DFT results

Crystal; System; Method; Remark; Initial-state oxygen 1s core-electron binding energy minus its mean value in the film without defects [eV]; O 1s binding energy shift without final-state effects, relative to the same atom in the absence of the defect [eV]
a-InGaZnO4 (low density, 5.53 g/cc); "O atom (bonded to 1 Ga and 3 Zn; 2.89 Å from the defect) at an O vacancy holding one H (charge -1; as H on metal; the missing O was bonded to 1 In, 1 Ga and 1 Zn; nearest metals Zn at 1.8 Å, In at 2.4 Å, Ga at 2.8 Å, In at 2.9 Å and Zn at 3.0 Å)"; DFT (r2SCAN); "not checked against measurements; a learned potential made the glass; metals trap two of the electrons, and in HSE06 such forms are almost never as stable as charge +1; includes a lasting rearrangement of the glass; without the cell's charged background, about 0.2 eV higher per unit of positive charge; with the core hole its sign may differ"; 0.42; -0.14
amorphous In-Ga-Zn-O (In:Ga:Zn = 1:3:2); "O atom (bonded to 3 Ga; 3.86 Å from the defect) at interstitial H (charge -1; as H on metal; nearest metals In at 1.8 Å, Zn at 2.2 Å, Zn at 2.9 Å, Zn at 2.9 Å and Ga at 3.1 Å)"; DFT (r2SCAN); "not checked against measurements; a learned potential made the glass; usually not the lowest form at this charge; includes a lasting rearrangement of the glass; without the cell's charged background, about 0.2 eV higher per unit of positive charge; with the core hole its sign may differ"; 0.18; -0.15
amorphous In-Ga-Zn-O (In:Ga:Zn = 2:1:2); "O atom (bonded to 2 In and 2 Zn; 3.10 Å from the defect) at an O vacancy holding one H (charge -1; as H on metal; the missing O was bonded to 1 In, 1 Ga and 1 Zn; nearest metals Ga at 1.9 Å, Zn at 1.9 Å, In at 2.2 Å, In at 3.5 Å and Ga at 3.5 Å)"; DFT (r2SCAN); "not checked against measurements; a learned potential made the glass; it may ionize in a larger cell; metals trap two of the electrons, and in HSE06 such forms are almost never as stable as charge +1; without the cell's charged background, about 0.2 eV higher per unit of positive charge; with the core hole its sign may differ"; 0.02; 0.29